First-principles data

At the optB88-vdW//rev-vdW-DF2 level, Ru(cyclo[C(CH(CH3)2)CHCHC(CH2)CHCH])(tmm) adsorbed on Ru(0001) (tmm: trimethylenemethane) (remark: the same calculation in rev-vdW-DF2 missed its lab check) shows an E_form (ref. Ru(s), CH4(g), H2(g)) of 10.20 eV.
At the HSE06 (relaxed in HSE06) level, a peroxide defect formed by hole self-trapping (charge state +2) in a-InGaZnO4 (cooling rate 3 K/ps) (on atoms within a few Å of an O site at the top of the valence band, originally bonded to Ga at 1.84 Å, Ga at 1.90 Å, Zn at 1.97 Å, In at 2.22 Å, Fermi level at the conduction band minimum, against the perfect film) (remark: a learned potential made the glass; not checked against measurements, and a related check on crystals missed; one site in one model) shows a charged-state formation energy (q = +2) of 3.51 eV.
At the optB88-vdW//rev-vdW-DF2 level, MoOCp adsorbed on Mo(110) (remark: the same calculation in rev-vdW-DF2 missed its lab check) shows a formation energy relative to Mo(s), CH4(g), H2O(g) and H2(g) of 2.87 eV.